Simulation summary

Q: What does BLYP give for RbCdCl2Br (P4/mmm)?
A: The formation energy is -1.55 eV/atom.

Task: estimate the PBEsol+SOC result for CdGa2SnAs4 (I-42m, No. 121) (remark: doubtful: it includes the strain energy of another functional's geometry).
Answer: formation energy -0.18 eV/atom

Q: What does DFT (LDA) give for NiPt5Zn4 (P4/mmm, No. 123)?
A: The density of states within about 0.2 eV of the Fermi level is 0.585 states/eV per atom, the spin polarisation near the Fermi level is -37.88 % and the largest spin moment on one atom is 0.593 μB.

Q: What does DFT-HSE06 give for RbCrSnSe4 (P1) (P1 order with 56% unlike pairs)?
A: The calculated band gap is 1.14 eV.

Q: What does AM05 give for Rh5Ni (P4/mmm, No. 123)?
A: The density of states within about 0.2 eV of the Fermi level is 1.467 states/eV per atom.

Task: estimate the SevenNet-0 (machine-learned potential) result for Au4Ag5 (I4/mmm, No. 139).
Answer: shear modulus (Hill average) 12.77 GPa, Young's modulus (Hill average) 36.84 GPa, elastic constant C11 125.3 GPa, elastic constant C12 96.20 GPa, elastic constant C13 100.9 GPa and elastic constant C33 124.0 GPa

Task: estimate the mBEEF result for K2CdTiO4 (I-4, No. 82) ([001]–[110] shear strain: +1.12%) (remark: doubtful).
Answer: hole mass (harmonic mean over directions) 6.202 m_e

Q: What does DFT-PBEsol give for ZnTe (P6_3/mmc, No. 194) (initial structure: NiAs type)?
A: The density of states within about 0.2 eV of the Fermi level is 0.288 states/eV per atom, the mean Fermi velocity is 5.673 10⁵ m/s and the energy relative to the P63/mmc structure is 40.55 meV/atom.

Task: estimate the DFT-HSE06 result for V4CuTe8 (F-43m, No. 216).
Answer: formation energy -0.56 eV/atom

Task: estimate the MS-PBEl result for SrP (Fm-3m, No. 225) (remark: doubtful: it includes the strain energy of another functional's geometry).
Answer: energy relative to the C2/m structure 263.7 meV/atom

Task: estimate the DFT-HSE06 result for Co4Ag3 (I4/mmm, No. 139) (lattice parameters set to Ir4Ag3 values).
Answer: net magnetic moment 1.12 μB/atom

Q: What does DD-r2SCANH give for LiTaO3 (Pnma, No. 62) (at a pressure of 6 GPa) (remark: doubtful: the step to a band edge, which was taken from another method's bands, may not hold here)?
A: The calculated smallest direct gap is 5.212 eV.
As measured, LiTaO3 (R3c) at ambient pressure has a smallest direct gap of 4.9 eV (298 K).

Q: What does DFT-PBEsol give for Cs2ZnSi (Cmcm, No. 63)?
A: The transverse speed of sound in a polycrystal is 1.024 km/s and the elastic Debye temperature is 104.0 K.

Q: What does DFT-HSE06 give for Ga2Al2NAs3 (Cm, No. 8)?
A: The formation energy is -0.48 eV/atom.

Q: What does DFT-PBEsol give for Ga3Sc2In2N7 (I4/mmm)?
A: The volume is 11.0 Å³/atom.

Task: estimate the DFT-HSE06 result for Ga2ScAl3N4P2 (Cm, No. 8) ((001) in-plane biaxial strain of +2%, no out-of-plane cell relaxation).
Answer: calculated band gap 0.73 eV

Task: estimate the DFT (LDA) result for GeSnSTe (P4/mmm).
Answer: calculated band gap 0.00 eV

Q: What does HSEsol give for Nb2V2Cr6CoNi (P2/m)?
A: The calculated band gap is 0.00 eV.

Q: What does DFT-r2SCAN give for MoPt2S4Te2 (C2/m, No. 12)?
A: The largest spin moment on one atom is 1.641 μB.

Task: estimate the DFT-HSE06 result for α-SrSiO3 (C2/c, No. 15) ((010) in-plane biaxial strain of -1.5%, no out-of-plane cell relaxation).
Answer: calculated band gap 6.55 eV

Task: estimate the MACE-MPA-0 (machine-learned potential) result for Hf2Al2C3 (C2/m, No. 12).
Answer: volume 12.7 Å³/atom

Task: estimate the DFT-PBEsol result for Mg3Y3PtCu2 (P-62m, No. 189) (at a pressure of 4 GPa).
Answer: volume 19.8 Å³/atom

Q: What does HSE06+D3 give for Kr (Fm-3m, No. 225)?
A: The calculated smallest direct gap is 8.642 eV.
Experimentally, Kr (solid, Fm-3m) has a band gap of 11.61 eV.

Task: estimate the DD-PBE0 result for Hg2Zn5S7 (I-4m2) (-3% biaxial strain in the (001) plane, other dimensions held).
Answer: calculated smallest direct gap 1.881 eV